Compound; Space group; System; Theory; Remark; Result
monoclinic HfO2; P21/c; C on O's site next to interstitial H, on the O site with 4 Hf neighbours at a mean 2.20 Å, net spin 1 μB at charge 0 and 0 μB at charge -1, in a metastable form at charge 0; r2SCAN; "one charge is never the lowest (negative U); the host also self-traps holes; such barriers missed their lab check, and real ones can be far lower"; Marcus activation energy for hole capture by the defect in charge state -1 0.22 eV
elemental silicon; -; substitutional Sn atom adjacent to a native Si interstitial, net spin moment: 0 μB for charge +2, 1 μB for charge +1; HISS; "one charge is never the lowest (negative U); other motions may carry the capture; the carrier changes its orbital on the way; such barriers missed their lab check, and real ones can be far lower"; Marcus barrier height for electron trapping at the defect with charge +2 0.06 eV